First-principles data

Ir (space group Fm-3m), F off-centre on a vacant Ir site, 108-site supercell / r2SCAN meta-GGA / intermediate principal value of the double-force tensor -1.2 eV / highest eigenvalue of the force-dipole tensor -1.2 eV
bare, unpassivated amorphous HfO₂, Cl atom (bonded to Hf of the surface) of reacted SiMe3Cl (split into C3H9Si (on O) and Cl (on Hf)), coverage 0.84 per nm² / r²SCAN ΔSCF on r²SCAN+rVV10 geometries (remark: its lab check passed, but had no case like this; one small patch, and a learned potential made the glass; other products may be lower) / Cl 2p3/2 binding energy (referenced to the vacuum level of the adsorbate-free surface, calibrated to one measured line) 203.57 eV